First-principles data

Compound & Space group & Functional & Calculated band gap [eV] \\
\hline
LiSr$_2$BiSe & #194 & an optimally tuned hybrid with spin-orbit coupling & 1.29 \\